DFT results

## wurtzite-phase Al0.67Sc0.33N(0001) layer between two aluminum (111) contacts held at the same potential, 8 cation planes thick, ordered alloy with zigzag chains of the rarer cation, fcc Al strained to fit the film, abrupt single-domain model
RPBE on r2SCAN+rVV10 geometries results
remark: not checked against measurements; an electrode reconstructed
out-of-plane internal field E_int in the film (positive if parallel to the polarization): 0.8 MV/cm

## MFM capacitor at 0 V (ferroelectric: tetragonal P4mm BaTiO3 (001), both electrodes: Pt (001)), 16 cation planes thick, ending in TiO2 below and BaO above, fcc Pt strained to fit the film, abrupt single-domain model, polarized toward the top interface
LDA on r2SCAN+rVV10 geometries results
remark: not checked against measurements
out-of-plane internal field E_int in the film (positive if parallel to the polarization): 1.5 MV/cm

## P4mm PbTiO3(001) slab between two SrO-terminated SrRuO3(001) electrodes held at the same potential, 17 cation planes thick, ending in TiO2, cubic perovskite SrRuO3 strained to fit the film, abrupt single-domain model, with Al in place of all the outermost cations at its top interface, polarized toward the top interface, reached by spontaneous reversal from the opposite polarity
LDA on r2SCAN+rVV10 geometries results
remark: not checked against measurements; sensitive to spin; carriers spilled into the film in r2SCAN+rVV10, so barriers and fields reflect a pinned band edge, not the interface
out-of-plane internal field E_int in the film (positive if parallel to the polarization): -2.7 MV/cm

## a shorted capacitor of polar (Pca21) Hf0.5Zr0.5O2 (001) between W(001) electrodes, 8 cation planes thick, ordered alloy, bcc W strained to fit the film, abrupt single-domain model, polarization counted from cubic fluorite
LDA on r2SCAN+rVV10 geometries results
remark: not checked against measurements; the electrode is strained by up to 5.2%
out-of-plane internal field E_int in the film (positive if parallel to the polarization): 1.1 MV/cm

## short-circuited Mo(110)/Pca2_1-Hf0.5Zr0.5O2(001)/Mo(110) heterostructure, 8 cation planes thick, ordered alloy, bcc Mo strained to fit the film, abrupt single-domain model, polarization counted from cubic fluorite, with 1/2 F added for each outermost cation at its top interface, polarized away from the top interface
LDA on r2SCAN+rVV10 geometries results
remark: not checked against measurements
out-of-plane internal field E_int in the film (positive if parallel to the polarization): 0.6 MV/cm

## a shorted capacitor of tetragonal (P4mm) PbTiO3 (001) between Pt(001) electrodes, 17 cation planes thick, ending in TiO2, fcc Pt strained to fit the film, abrupt single-domain model, with Sn in place of all the outermost cations at its top interface, polarized away from the top interface
PBEsol on r2SCAN+rVV10 geometries results
remark: not checked against measurements
out-of-plane internal field E_int in the film (positive if parallel to the polarization): -0.9 MV/cm

## Pca2_1 HfO2(111) ferroelectric capacitor with N-terminated VN(111) electrodes under short-circuit boundary conditions, 6 cation planes thick, rock-salt VN strained to fit the film, abrupt single-domain model, polarization counted from cubic fluorite
RPBE on r2SCAN+rVV10 geometries results
remark: not checked against measurements; the electrode is strained by up to 7.3%; an electrode reconstructed; sensitive to the k-mesh; sensitive to spin
out-of-plane internal field E_int in the film (positive if parallel to the polarization): 1.4 MV/cm

## wurtzite Al0.67Sc0.33N(0001) capacitor with Hf(0001) electrodes under short-circuit boundary conditions, 8 cation planes thick, ordered alloy with zigzag chains of the rarer cation, hcp Hf strained to fit the film, single domain
RPBE on r2SCAN+rVV10 geometries results
remark: not checked against measurements; an interface reacted; a band edge is near the Fermi level in r2SCAN+rVV10, so carriers may spill into the film
out-of-plane internal field E_int in the film (positive if parallel to the polarization): 4.0 MV/cm

## short-circuited Ta(110)/Pca2_1-Hf0.5Zr0.5O2(001)/Ta(110) heterostructure, 8 cation planes thick, ordered alloy, bcc Ta strained to fit the film, abrupt single-domain model, polarization counted from cubic fluorite
r2SCAN+rVV10 results
remark: not checked against measurements
out-of-plane internal field E_int in the film (positive if parallel to the polarization): 2.1 MV/cm

## a shorted capacitor of polar (Pca21) Hf0.5Zr0.5O2 (111) between Ru(0001) electrodes, 6 cation planes thick, ordered alloy, hcp Ru strained to fit the film, abrupt single-domain model, polarization counted from cubic fluorite, with 1/2 O added and 1/2 H added for each outermost cation at its top interface, polarized toward the top interface
PBEsol on r2SCAN+rVV10 geometries results
remark: not checked against measurements; the film became distorted at an interface
out-of-plane internal field E_int in the film (positive if parallel to the polarization): 3.9 MV/cm

## t-BaTiO3(001) (space group P4mm) between Ni-terminated NiAl(001) electrodes in short circuit, 16 cation planes thick, ending in TiO2 below and BaO above, CsCl-type NiAl strained to fit the film, abrupt single-domain model, polarized toward the top interface, reached by spontaneous reversal from the opposite polarity
PBEsol on r2SCAN+rVV10 geometries results
remark: not checked against measurements; a band edge is near the Fermi level in r2SCAN+rVV10, so carriers may spill into the film
out-of-plane internal field E_int in the film (positive if parallel to the polarization): -0.2 MV/cm

## a shorted capacitor of wurtzite AlN (0001) between W(110) electrodes, 12 cation planes thick, bcc W strained to fit the film, abrupt single-domain model
PBEsol on r2SCAN+rVV10 geometries results
remark: not checked against measurements
out-of-plane internal field E_int in the film (positive if parallel to the polarization): 3.0 MV/cm